Nb5S2 (niobium sulfide) [I4/mmm], (001) surface; r²SCAN+rVV10; E_vac − E_F 4.22 eV
Hf3O (hafnium oxide) [R-3c], (01-12) surface; r2SCAN meta-GGA; E_vac − E_F 3.75 eV
LuHf2Pt3Sn2Bi [Imm2], (130) surface; r2SCAN meta-GGA; E_vac − E_F 3.91 eV
NaZr2S3 [P-3m1], (0001) surface; r2SCAN meta-GGA; E_vac − E_F 1.42 eV
AlB2-type yttrium disilicide, (11-22) surface; DFT-LDA; E_vac − E_F 4.06 eV; vs lab value: YSi2 (phase not stated): work function 3.2 eV (thermionic emission)
Sc8C2N3 [C2/m], (001) surface; r2SCAN meta-GGA; E_vac − E_F 4.33 eV
Co5Pt4 intermetallic [I4/mmm], (211) surface; r2SCAN meta-GGA; E_vac − E_F 4.80 eV
Zr6CuAu2 intermetallic [Fmmm], (100) surface; DFT (PBEsol); E_vac − E_F 3.84 eV